Within HSE06+SOC, the junction between AlGaN (Al content 18.75%) and AlGaN (Al content 43.75%) on Al0.1875Ga0.8125N(0001) is found to have a ΔE_c (Al0.4375Ga0.5625N relative to Al0.1875Ga0.8125N) of 0.294 eV, a calculated band gap of Al0.1875Ga0.8125N of 3.60 eV and a calculated band gap of Al0.4375Ga0.5625N of 4.08 eV. F-43m BP(110) covered by Fd-3m Si(110) was studied in r²SCAN+rVV10 with HSE06 band edges, where its ΔE_v (Si relative to BP) equals -0.0332 eV and its ΔE_c (Si relative to BP) equals -0.868 eV. Within r²SCAN+rVV10, the Fm-3m HfN(100)/R32 Ni3S2(10-11) interface is found to have a W_sep of 2.20 J/m^2, a shortest nearest-neighbour distance across the interface of 1.96 angstrom and a Φ(HfN) − Φ(Ni3S2) of -2.53 eV. the I41/a HfGeO4(001)/C2/c ZnSiO3(110) interface was studied in r²SCAN+rVV10, where its W_sep equals 0.906 J/m^2, its shortest nearest-neighbour distance across the interface equals 1.98 angstrom and its interface dipole Δ equals 0.0293 eV. cubic AlGeV6 in Pm-3, No. 200 was studied in r²SCAN+rVV10 (remark: the magnetic order is undecided), where its maximum local magnetic moment equals 0.28 Bohr magnetons, its net magnetization equals 0.26 T, its absolute value of the spin polarization at E_F equals 24 % and its FM stabilisation energy against the most favourable competing order equals 4 meV per magnetic atom. Within r²SCAN+rVV10, the I4/mmm MoSi2(110)/R-3m TlBiS2(10-14) interface, coincidence cell 2 is found to have a shortest nearest-neighbour distance across the interface of 2.29 angstrom and an interface dipole Δ of 0.668 eV. Within r²SCAN+rVV10 with HSE06 band edges, Fm-3m Pt(111) on P63/mmc InGaO3(0001) (remark: this method failed a lab check: a barrier's change between two metals on one substrate) is found to have an n-type Schottky barrier height of 1.61 eV and a p-type Schottky barrier height of 1.68 eV. the Pm-3m HoHg(110)/Ama2 Sr2GeSe4(100) interface, coincidence cell 2 was studied in r²SCAN+rVV10, where its shortest nearest-neighbour distance across the interface equals 2.69 angstrom and its interface dipole Δ equals 0.554 eV. Within r²SCAN+rVV10, chalcopyrite As2BeSn is found to have a formation energy per atom of -0.3 eV per atom. Within r²SCAN+rVV10, the P3121 Te(10-10)/P63/mmc YCuO2(11-20) interface is found to have a W_sep of 0.478 J/m^2, a shortest nearest-neighbour distance across the interface of 2.76 angstrom and an interface dipole Δ of 0.560 eV. P63mc GaN(0001)A on Pbam Ca2SnO4(010) was studied in r²SCAN+rVV10 with HSE06 band edges, where its ΔE_v (GaN relative to Ca2SnO4) equals 1.05 eV and its ΔE_c (GaN relative to Ca2SnO4) equals -0.221 eV. Within r²SCAN+rVV10 with HSE06 band edges, P63mc MoN(10-10) on top of Pnma SrZrO3(010), coincidence cell 2 (remark: this method failed a lab check: a barrier's change between two metals on one substrate) is found to have an n-type Schottky barrier height of 1.39 eV and a p-type Schottky barrier height of 3.92 eV. Within r²SCAN+rVV10, Fm-3m Ag(111) on R-3m RbSmSe2(0001) is found to have a shortest nearest-neighbour distance across the interface of 3.40 angstrom and an interface dipole Δ of 2.51 eV. orthorhombic Cd4Sn2Sr in Cmmm, No. 65 was studied in DFT-r2SCAN, where its volume per atom equals 26 Å3/atom. Fd-3m Si(100) covered by F-43m GaAs(110), coincidence cell 4 was studied in r²SCAN+rVV10 with HSE06 band edges, where its ΔE_v (GaAs relative to Si) equals -0.136 eV and its ΔE_c (GaAs relative to Si) equals 0.0543 eV. In experiments on the interface of Si with GaAs, the valence band offset is 0.05 eV (in size, photoemission) and the conduction band offset is 0.19 eV (in size, (110) face, amorphous Si on GaAs(110), photoemission). Within DFT-r2SCAN, orthorhombic As2Ga2O7Sr in Pnma, No. 62 is found to have a formation energy per atom of -2.0 eV per atom.